We ran rev-vdW-DF2 on a substitutional Nb impurity at the Zr site in cubic Laves phase ZrZn2 (sublattice concentration 1/8) (remark: doubtful: it includes the strain energy of another functional's geometry) and found that its ΔE_sub is 0.51 eV.
We ran MACE-MPA-0 (machine-learned potential) on Cl substituting for O in In2CO (P3m1) (1 in 9) and found that its ΔE_sub is 1.84 eV.
We ran r2SCAN on a substitutional Ga impurity at the Si site (next to 4 Co) in Co3NiSi8 (Pmmm, #47) (sublattice concentration 1/16) and found that its ΔE_sub is 0.66 eV.
We ran r2SCAN on a substitutional Fe impurity at the Si site in Al2GeSiO7 (Cm, #8) (sublattice concentration 1/4) (remark: doubtful) and found that its ΔE_sub is 6.50 eV.
We ran PET-MAD-S 1.6 (machine-learned potential) on Ta substituting for Hf in HfNbC2 (P4/mmm) (1 in 8) and found that its ΔE_sub is 0.64 eV.
When a substitutional Hg impurity at the Ga site in GaAlP2 (P-4m2, #115) (sublattice concentration 1/8) is calculated with LDA (remark: doubtful: it includes the strain energy of another functional's geometry), the ΔE_sub is 1.77 eV.
When Zn substituting for Ge in B20 CoGe (P213) (1 in 16) is calculated with PET-OMat-S (machine-learned potential), the ΔE_sub is 0.15 eV.
When a substitutional Si impurity at the Al site (site 2 of 2) in D022 vanadium trialuminide (sublattice concentration 1/27) is calculated with PBE, the ΔE_sub is 0.15 eV.